Computed values

Compound  Space group  System  Functional  Remark  Result
ZrPtGe  Pnma  holes  HSE06 + spin-orbit coupling  -  Seebeck coefficient (1e+18 cm⁻³ doping, 600 K) -24 μV/K; Seebeck coefficient (1e+19 cm⁻³ doping, 600 K) -23 μV/K; Seebeck coefficient (1e+20 cm⁻³ doping, 600 K) -3 μV/K; Seebeck coefficient (1e+21 cm⁻³ doping, 600 K) 68 μV/K
monoclinic GeO2 (germania)  C2  holes  r2SCAN + spin-orbit coupling  The holes are so heavy that they may hop rather than move in bands, which the calculation assumes  Seebeck coefficient (1e+18 cm⁻³ doping, 600 K) 817 μV/K; Seebeck coefficient (1e+19 cm⁻³ doping, 600 K) 619 μV/K; Seebeck coefficient (1e+20 cm⁻³ doping, 600 K) 421 μV/K; Seebeck coefficient (1e+21 cm⁻³ doping, 600 K) 226 μV/K
Y3CuGeS7  P63  electrons  r2SCAN + spin-orbit coupling  -  Seebeck coefficient (1e+18 cm⁻³ doping, 600 K) -659 μV/K; Seebeck coefficient (1e+19 cm⁻³ doping, 600 K) -462 μV/K; Seebeck coefficient (1e+20 cm⁻³ doping, 600 K) -272 μV/K; Seebeck coefficient (1e+21 cm⁻³ doping, 600 K) -104 μV/K
alpha-La2W2O9  -  electrons  HSE06 + spin-orbit coupling  -  Seebeck coefficient (1e+18 cm⁻³ doping, 600 K) -715 μV/K; Seebeck coefficient (1e+19 cm⁻³ doping, 600 K) -516 μV/K; Seebeck coefficient (1e+20 cm⁻³ doping, 600 K) -318 μV/K; Seebeck coefficient (1e+21 cm⁻³ doping, 600 K) -113 μV/K
orthorhombic CaTiS3 (calcium titanium sulfide)  Pnma  holes  HSE06 + spin-orbit coupling  -  Seebeck coefficient (1e+18 cm⁻³ doping, 600 K) 516 μV/K; Seebeck coefficient (1e+19 cm⁻³ doping, 600 K) 324 μV/K; Seebeck coefficient (1e+20 cm⁻³ doping, 600 K) 169 μV/K; Seebeck coefficient (1e+21 cm⁻³ doping, 600 K) 83 μV/K
rhombohedral RbBrO3 (rubidium bromate)  R3m  electrons  r2SCAN + spin-orbit coupling  -  Seebeck coefficient (1e+18 cm⁻³ doping, 600 K) -589 μV/K; Seebeck coefficient (1e+19 cm⁻³ doping, 600 K) -393 μV/K; Seebeck coefficient (1e+20 cm⁻³ doping, 600 K) -213 μV/K; Seebeck coefficient (1e+21 cm⁻³ doping, 600 K) -95 μV/K
triclinic LiBeBO3  P-1  holes  HSE06 + spin-orbit coupling  The holes are so heavy that they may hop rather than move in bands, which the calculation assumes  Seebeck coefficient (1e+18 cm⁻³ doping, 600 K) 845 μV/K; Seebeck coefficient (1e+19 cm⁻³ doping, 600 K) 647 μV/K; Seebeck coefficient (1e+20 cm⁻³ doping, 600 K) 449 μV/K; Seebeck coefficient (1e+21 cm⁻³ doping, 600 K) 250 μV/K
tetragonal Ba2Y2O5  P4/mmm  electrons  HSE06 + spin-orbit coupling  -  Seebeck coefficient (1e+18 cm⁻³ doping, 600 K) -543 μV/K; Seebeck coefficient (1e+19 cm⁻³ doping, 600 K) -347 μV/K; Seebeck coefficient (1e+20 cm⁻³ doping, 600 K) -163 μV/K; Seebeck coefficient (1e+21 cm⁻³ doping, 600 K) -53 μV/K
monoclinic Ba4O3F2  C2/m  electrons  HSE06 + spin-orbit coupling  -  Seebeck coefficient (1e+18 cm⁻³ doping, 600 K) -588 μV/K; Seebeck coefficient (1e+19 cm⁻³ doping, 600 K) -392 μV/K; Seebeck coefficient (1e+20 cm⁻³ doping, 600 K) -210 μV/K; Seebeck coefficient (1e+21 cm⁻³ doping, 600 K) -53 μV/K
monoclinic ordered PtTe0.5Se1.5  C2/m  holes  r2SCAN + spin-orbit coupling  The undoped crystal's own electrons and holes change the coefficient by 10 μV/K or more up to 10²⁰ per cm³ at 300 K, up to 10²⁰ at 600 K and up to 10²¹ at 900 K, and the second set's often at heavier doping and lower temperature too. Those values, of which some even have their sign reversed, hang on the gap, and on giving electrons and holes the same relaxation time. r2SCAN usually makes a gap too narrow. HSE06 gives these bands a gap of 0.30 eV  Seebeck coefficient (1e+18 cm⁻³ doping, 600 K) -76 μV/K; Seebeck coefficient (1e+19 cm⁻³ doping, 600 K) -61 μV/K; Seebeck coefficient (1e+20 cm⁻³ doping, 600 K) 76 μV/K; Seebeck coefficient (1e+21 cm⁻³ doping, 600 K) 62 μV/K
monoclinic KB21H18  C2  electrons  HSE06 + spin-orbit coupling  -  Seebeck coefficient (1e+18 cm⁻³ doping, 600 K) -731 μV/K; Seebeck coefficient (1e+19 cm⁻³ doping, 600 K) -532 μV/K; Seebeck coefficient (1e+20 cm⁻³ doping, 600 K) -333 μV/K; Seebeck coefficient (1e+21 cm⁻³ doping, 600 K) -130 μV/K
monoclinic V2O5 (vanadium(V) oxide)  C2/m  electrons  r2SCAN + spin-orbit coupling  -  Seebeck coefficient (1e+18 cm⁻³ doping, 600 K) -738 μV/K; Seebeck coefficient (1e+19 cm⁻³ doping, 600 K) -540 μV/K; Seebeck coefficient (1e+20 cm⁻³ doping, 600 K) -343 μV/K; Seebeck coefficient (1e+21 cm⁻³ doping, 600 K) -156 μV/K
rhombohedral Sr8CaP6  R-3  electrons  r2SCAN + spin-orbit coupling  The undoped crystal's own electrons and holes change the coefficient by 10 μV/K or more up to 10¹⁸ per cm³ at 900 K, and the second set's often at heavier doping and lower temperature too. Those values hang on the gap, and on giving electrons and holes the same relaxation time. r2SCAN usually makes a gap too narrow. HSE06 gives these bands a gap of 1.23 eV  Seebeck coefficient (1e+18 cm⁻³ doping, 600 K) -544 μV/K; Seebeck coefficient (1e+19 cm⁻³ doping, 600 K) -347 μV/K; Seebeck coefficient (1e+20 cm⁻³ doping, 600 K) -164 μV/K; Seebeck coefficient (1e+21 cm⁻³ doping, 600 K) -49 μV/K
AuInS  P21/c  electrons  r2SCAN + spin-orbit coupling  The undoped crystal's own electrons and holes change the coefficient by 10 μV/K or more up to 10¹⁸ per cm³ at 900 K, and the second set's often at heavier doping and lower temperature too. Those values hang on the gap, and on giving electrons and holes the same relaxation time. r2SCAN usually makes a gap too narrow. HSE06 gives these bands a gap of 1.37 eV  Seebeck coefficient (1e+18 cm⁻³ doping, 600 K) -626 μV/K; Seebeck coefficient (1e+19 cm⁻³ doping, 600 K) -428 μV/K; Seebeck coefficient (1e+20 cm⁻³ doping, 600 K) -233 μV/K; Seebeck coefficient (1e+21 cm⁻³ doping, 600 K) -81 μV/K
hexagonal DyCuGe  P63mc  electrons  HSE06 hybrid DFT  -  Seebeck coefficient (1e+18 cm⁻³ doping, 600 K) -31 μV/K; Seebeck coefficient (1e+19 cm⁻³ doping, 600 K) -31 μV/K; Seebeck coefficient (1e+20 cm⁻³ doping, 600 K) -32 μV/K; Seebeck coefficient (1e+21 cm⁻³ doping, 600 K) -30 μV/K
MgBe2As2  P-3m1  holes  HSE06 + spin-orbit coupling  -  Seebeck coefficient (1e+18 cm⁻³ doping, 600 K) 504 μV/K; Seebeck coefficient (1e+19 cm⁻³ doping, 600 K) 312 μV/K; Seebeck coefficient (1e+20 cm⁻³ doping, 600 K) 158 μV/K; Seebeck coefficient (1e+21 cm⁻³ doping, 600 K) 62 μV/K
triclinic MgGaAlTeSe3  P1  holes  HSE06 + spin-orbit coupling  -  Seebeck coefficient (1e+18 cm⁻³ doping, 600 K) 704 μV/K; Seebeck coefficient (1e+19 cm⁻³ doping, 600 K) 506 μV/K; Seebeck coefficient (1e+20 cm⁻³ doping, 600 K) 313 μV/K; Seebeck coefficient (1e+21 cm⁻³ doping, 600 K) 137 μV/K
monoclinic MgIn2Te2Se2  C2  electrons  r2SCAN + spin-orbit coupling  -  Seebeck coefficient (1e+18 cm⁻³ doping, 600 K) -379 μV/K; Seebeck coefficient (1e+19 cm⁻³ doping, 600 K) -195 μV/K; Seebeck coefficient (1e+20 cm⁻³ doping, 600 K) -92 μV/K
Ga2TiO5  P21  holes  HSE06 + spin-orbit coupling  -  Seebeck coefficient (1e+18 cm⁻³ doping, 600 K) 714 μV/K; Seebeck coefficient (1e+19 cm⁻³ doping, 600 K) 516 μV/K; Seebeck coefficient (1e+20 cm⁻³ doping, 600 K) 322 μV/K; Seebeck coefficient (1e+21 cm⁻³ doping, 600 K) 153 μV/K
orthorhombic ordered Hg0.5Zn0.5S  Pmn21  electrons  r2SCAN + spin-orbit coupling  -  Seebeck coefficient (1e+18 cm⁻³ doping, 600 K) -318 μV/K; Seebeck coefficient (1e+19 cm⁻³ doping, 600 K) -144 μV/K; Seebeck coefficient (1e+20 cm⁻³ doping, 600 K) -48 μV/K
monoclinic Ba(SCN)2 (barium thiocyanate)  C2/c  electrons  HSE06 + spin-orbit coupling  -  Seebeck coefficient (1e+18 cm⁻³ doping, 600 K) -762 μV/K; Seebeck coefficient (1e+19 cm⁻³ doping, 600 K) -564 μV/K; Seebeck coefficient (1e+20 cm⁻³ doping, 600 K) -365 μV/K; Seebeck coefficient (1e+21 cm⁻³ doping, 600 K) -167 μV/K
monoclinic Mg2HgTe3  Cc  holes  r2SCAN + spin-orbit coupling  -  Seebeck coefficient (1e+18 cm⁻³ doping, 600 K) 612 μV/K; Seebeck coefficient (1e+19 cm⁻³ doping, 600 K) 415 μV/K; Seebeck coefficient (1e+20 cm⁻³ doping, 600 K) 225 μV/K; Seebeck coefficient (1e+21 cm⁻³ doping, 600 K) 77 μV/K
β1-Cu3Al  -  holes  r2SCAN + spin-orbit coupling  The undoped crystal's own electrons and holes change the coefficient by 10 μV/K or more up to 10²¹ per cm³ at 300 K, up to 10²¹ at 600 K and up to 10²¹ at 900 K, and the second set's often at heavier doping and lower temperature too. Those values hang on the overlap, and on giving electrons and holes the same relaxation time. r2SCAN can close a real gap  Seebeck coefficient (1e+18 cm⁻³ doping, 600 K) 0 μV/K; Seebeck coefficient (1e+19 cm⁻³ doping, 600 K) 0 μV/K; Seebeck coefficient (1e+20 cm⁻³ doping, 600 K) 0 μV/K; Seebeck coefficient (1e+21 cm⁻³ doping, 600 K) 0 μV/K
orthorhombic Na2GeO3 (sodium germanate)  Cmc21  electrons  HSE06 + spin-orbit coupling  -  Seebeck coefficient (1e+18 cm⁻³ doping, 600 K) -477 μV/K; Seebeck coefficient (1e+19 cm⁻³ doping, 600 K) -282 μV/K; Seebeck coefficient (1e+20 cm⁻³ doping, 600 K) -112 μV/K